Computed values

Formula & Symmetry & Method & Result \\
\hline
orthorhombic Ni$_{14}$IrGe & Amm2, No. 38 & r2SCAN & absolute value of the spin moment μ$_{S}$ at the Ir site (SOC included) 0.34 μB; net spin magnetic moment including spin–orbit interaction 9.85 μB per formula unit \\
triclinic CsPbFe$_{2}$Cl$_{8}$ & P$\bar{1}$, No. 2 & r²SCAN+U+rVV10 & absolute value of the spin moment μ$_{S}$ at the Fe site (SOC included) 3.71 μB; net spin magnetic moment including spin–orbit interaction 9.00 μB per formula unit \\
orthorhombic K$_{2}$NpF$_{6}$ & Immm, No. 71 & r²SCAN+U & absolute value of the spin moment μ$_{S}$ at the Np site (SOC included) 2.49 μB; net spin magnetic moment including spin–orbit interaction 2.89 μB per formula unit \\
tetragonal Mn$_{2}$PtGa & P4/mmm, No. 123 & r2SCAN & absolute value of the spin moment μ$_{S}$ at the Mn site (SOC included) 3.83 μB \\
Li4PbCrO6 & C2 & r2SCAN & absolute value of the spin moment μ$_{S}$ at the Cr site (SOC included) 1.62 μB \\
orthorhombic TlMnCl$_{3}$ & Pnma, No. 62 & r²SCAN+U+rVV10 & absolute value of the spin moment μ$_{S}$ at the Mn site (SOC included) 4.44 μB \\
orthorhombic Pu$_{2}$OBr$_{8}$ & Immm, No. 71 & r²SCAN+rVV10 & absolute value of the spin moment μ$_{S}$ at the Pu site (SOC included) 2.77 μB \\
K4Y3NpS8 & R-3m & r²SCAN+rVV10 & absolute value of the spin moment μ$_{S}$ at the Np site (SOC included) 3.49 μB; net spin magnetic moment including spin–orbit interaction 3.86 μB per formula unit \\
monoclinic Na$_{3}$CeSb$_{2}$S$_{6}$ & C2/m, No. 12 & r2SCAN & absolute value of the spin moment μ$_{S}$ at the Ce site (SOC included) 0.99 μB; net spin magnetic moment including spin–orbit interaction 0.99 μB per formula unit \\
monoclinic Cs$_{2}$Sr$_{2}$PuO$_{6}$ & C2/m, No. 12 & r2SCAN & absolute value of the spin moment μ$_{S}$ at the Pu site (SOC included) 1.91 μB; net spin magnetic moment including spin–orbit interaction 1.87 μB per formula unit \\
Pu2Br3F2 & C2/m & r²SCAN+U & absolute value of the spin moment μ$_{S}$ at the Pu site (SOC included) 4.65 μB; net spin magnetic moment including spin–orbit interaction 10.72 μB per formula unit \\
CuMnHfS4 & Imma & r2SCAN & absolute value of the spin moment μ$_{S}$ at the Mn site (SOC included) 3.77 μB \\
monoclinic Na$_{2}$TlPuBr$_{8}$ & P2/m, No. 10 & r²SCAN+rVV10 & absolute value of the spin moment μ$_{S}$ at the Pu site (SOC included) 4.54 μB \\
tetragonal PuIr$_{4}$B$_{4}$ & P4$_{2}$/n, No. 86 & r2SCAN & absolute value of the spin moment μ$_{S}$ at the Pu site (SOC included) 4.56 μB \\
monoclinic Rb$_{3}$Ce$_{2}$PaS$_{6}$ & C2/m, No. 12 & r²SCAN+rVV10 & absolute value of the spin moment μ$_{S}$ at the Ce site (SOC included) 1.10 μB; absolute value of the spin moment μ$_{S}$ at the Pa site (SOC included) 1.00 μB; net spin magnetic moment including spin–orbit interaction 3.85 μB per formula unit \\
triclinic ordered FeI$_{2.5}$Br$_{0.5}$ & P1, No. 1 & r²SCAN+U+rVV10 & absolute value of the spin moment μ$_{S}$ at the Fe site (SOC included) 3.73 μB; absolute value of the spin moment μ$_{S}$ at the Br site (SOC included) 0.15 μB \\